perovskite SrZrO3 supercell of 8 formula units with 1 Sr replaced by Bi and another 1 by Li, lowest-energy configuration found, zero stress, space group Pm, pseudocubic axes a ≤ b ≤ c, single-domain response at 0 K and constant strain; r²SCAN+rVV10 with PBEsol's Born charges and ε∞ (remark: not checked against measurements; another form of the cell is lower in this method; the cell is polar, so this may be a frozen ferroelectric's response); relative permittivity εr in the c direction from the D–E chord between ±1 MV/cm: 46.4; induced polarization P_ind at E = 1 MV/cm (along c, stiffer polarity): 3.75 μC/cm²; energy storage density at 1 MV/cm in the stiffer direction along the c axis: 1.86 J/cm³; induced polarization at 1 MV/cm in the softer direction along the c axis: 4.28 μC/cm²; stored energy density at 1 MV/cm along c (softer field polarity): 2.21 J/cm³
formation of NH2NH* and H* from N2H4* on the Ir(111) slab with Cp preadsorbed at a surface density of 1.9 nm⁻², supercell area of 1.61 nm²; rev-vdW-DF2 (remark: the layer has a lower arrangement that the search missed); length of the breaking N-H bond in the transition state: 1.42 Å; magnitude of the imaginary frequency at the transition state in the rigid-slab approximation: 1122 cm⁻¹; q_ads(TS), net Bader charge: 0.01 e; ZPE correction to Ea,fwd: -0.19 eV
the aqueous equilibrium [MoO(OH)3(H2O)] + NO3⁻ + H⁺ ⇌ [MoO(NO3)(OH)2(H2O)2], ligand, in any protonation state: nitrate; LC-ωPBE-D3(BJ)/SMD//B3LYP-D4 with no outer waters and a literature proton hydration energy (remark: not checked against measurements, and ωB97M-V/SMD's mean absolute error on binding constants is 9.3 log units); log Keq at 25 °C: -0.1
aluminum antimonide (AlSb) (F-43m), primary knock-on antimony atom, single 13.1 eV recoil event, 4 Al nearest neighbours, 144-atom supercell at 0 K, initial velocity ~3° from [100] and 52° from the vector to one of those neighbours, aimed to miss the Al atom 4.7 Å ahead by 2.0 Å; RPBE on r²SCAN geometries (remark: not checked against measurements); max. PE over trajectory frames (perfect lattice taken as zero): 9.71 eV
Mo (Im-3m), Cl-S complex formed by replacing two Mo atoms with one Cl and one S, separated by 4.49 Å in a supercell with 108 lattice sites, nominal site-to-site distance 4.46 Å, 1 host atom adjacent to both; r²SCAN; minimum S-Mo distance: 2.56 Å; off-centre shift of sulfur relative to its lattice site: 0.24 Å
F-terminated m-HfO2(-111) (18.3 F nm⁻²), C atom (bonded to H, 2 C and Zr; one of 5 alike) of intact adsorbed ZrCp(NMe2)3, coverage = 0.76/nm2; r²SCAN ΔSCF on r²SCAN+rVV10 geometries (remark: not checked against measurements; the surface is metastable, as it has a lower form; partly dissociated, with a bond stretched by over 18%; a bond of the surface opens); core-level C 1s binding-energy shift relative to C bonded to H, 2 C and Zr in gaseous ZrCp(NMe2)3: 1.28 eV; initial-state part of the C 1s shift (relative to C bonded to H, 2 C and Zr in gaseous ZrCp(NMe2)3): 2.02 eV; final-state (screening) part of the C 1s shift (relative to C bonded to H, 2 C and Zr in gaseous ZrCp(NMe2)3): -0.74 eV
coherent periodic TiO2/HfO2 multilayer in the anatase structure with (100)-oriented layers, 2 and 2 cation planes in turn, stress-free, space group Pmna, the ideal anatase cell's axes; PBEsol on r²SCAN+rVV10 geometries (remark: this method missed its lab check; functionals give different space groups); electronic contribution to the permittivity along a: 5.42; ion-clamped dielectric constant along b: 5.23; ε∞ (E ∥ c): 5.06
gallium phosphide (GaP), Li interstitial, Δμi = 0 for all elements, relative to the elemental phases; r²SCAN with HSE06 band edges (remark: a lower state may be missing; not checked against measurements); defect formation energy at mid-gap: -0.08 eV; most stable charge state with the Fermi level at midgap: 1 e